Calculated properties

compound	system	theory	remark	result
aqueous cleavage of the Si-Si bond of SiHF-Si on an edge of a ten-atom cage cut from silicon and capped with H, as on a (100) face (a cluster model of silicon) by acid hydrolysis with H3O⁺	3 further explicit waters, etchant at 1 mol/L, associative path	PBE0-D3(BJ)/SMD//B3LYP-D4	this method missed its lab check; probably too high, as the hydronium must stay beside the bond	ΔG‡(25 °C, largest rise from reactants or any earlier minimum) 150.4 kJ mol⁻¹; log10 of the per-bond transition state theory rate in s⁻¹ at 25 °C in 1 M etchant -13.6
adsorbate-free GaN(10-10)	ordered monolayer of the phosphonic acid C8H19O3P (R-PO(OH)2 → RPO3H* + H*, R = octyl, H* on a surface anion)	r2SCAN+rVV10 on rev-vdW-DF2 geometries	this kind of calculation missed its lab check; at one density or more, protons moved, so the layer isn't quite the equation's product	most favourable monolayer density in terms of energy per molecule (of 2.43, 3.04 and 4.06) 3.04 molecules/nm²